Computed values

AgNi2AsO6 (R3, rhombohedral), spins ferromagnetic by DFT-PBEsol -> DOS near EF (about ±0.2 eV) 0.546 states/eV per atom, spin polarization near EF -45.39 %, maximum spin magnetic moment on a single atom 1.362 μ_B